Computed values

* As3 P2 Sc6 Te1 (C2/m): r2SCAN (ρλ)_max (worst transport axis) 42.2 ×10⁻¹⁶ Ω m²
* nickel trialuminide (NiAl3) (Cmcm): r2SCAN spectral width of the hyperbolic regime 0.00 eV, average interband dielectric loss factor ε″ over the 800–2500 nm band 47
* Mn6CoNi (P4/mmm): r2SCAN plasma frequency ωp 3.21 eV, RMS Fermi velocity 3.77 ×10⁵ m/s, product of electrical resistivity ρ and carrier mean free path λ 19.9 ×10⁻¹⁶ Ω m², smallest principal plasma frequency 2.79 eV, largest principal plasma frequency 3.40 eV, resistivity–mean free path product along the best axis 17.7 ×10⁻¹⁶ Ω m²
* Cu5 P1 (Cmmm): r2SCAN Cu–Cu nearest-neighbor distance 2.52 angstrom, shortest Cu–P distance 2.52 angstrom